VH4O2Cl2 [No. 12], substitutional sulfur on the chlorine site, substitution level 1/10
functional: hybrid DFT (HSE06)
remark: not the ground state; doubtful: it relaxed to a cell whose proportions differ from the given one's by over 8%
substitution energy: 1.54 eV

ZrTa4C5 [No. 139], substitutional tungsten on the tantalum site (site 2 of 2), substitution level 1/20
functional: hybrid DFT (HSE06)
remark: doubtful: it includes the strain energy of another functional's geometry
substitution energy: 2.03 eV

PtPd2Ni5Si4 [Pm], As substituting for Si (next to 5 Ni, 2 Pd and 2 Pt), 1 in 8
functional: DFT (r2SCAN)
substitution energy: 1.04 eV

BaSb2B2O7 [R32], Hf substituting for Sb, 1 in 8
functional: MACE-MPA-0+D3(BJ) (machine-learned potential)
substitution energy: -3.85 eV